cyclic adsorbate cyclo[C(CH2CH3)CH2CH2CH2CH] on a Ru(10-15) slab / rev-vdW-DF2 (remark: this method missed its lab check on binding energies) / ΔG of adsorption at 200 °C and a pressure of 10 Pa, harmonic adsorbate model -0.83 eV / ΔG of adsorption at 300 °C and a pressure of 10 Pa, harmonic adsorbate model -0.54 eV / ΔG of adsorption at 400 °C and a pressure of 10 Pa, harmonic adsorbate model -0.25 eV
Al(CH3)2Br* on Mo(111) / rev-vdW-DF2 (remark: this method missed its lab check on binding energies) / ΔG of adsorption at 200 °C and a pressure of 10 Pa, harmonic adsorbate model -1.94 eV / ΔG of adsorption at 300 °C and a pressure of 10 Pa, harmonic adsorbate model -1.64 eV / ΔG of adsorption at 400 °C and a pressure of 10 Pa, harmonic adsorbate model -1.35 eV
SiClF3* on the Si-terminated hexagonal MoSi2(10-11) surface / r²SCAN+rVV10//rev-vdW-DF2 (remark: the same calculation in rev-vdW-DF2 missed its lab check on binding energies) / ΔG of adsorption at 200 °C and a pressure of 10 Pa, harmonic adsorbate model 0.85 eV / ΔG of adsorption at 300 °C and a pressure of 10 Pa, harmonic adsorbate model 1.08 eV / ΔG of adsorption at 400 °C and a pressure of 10 Pa, harmonic adsorbate model 1.30 eV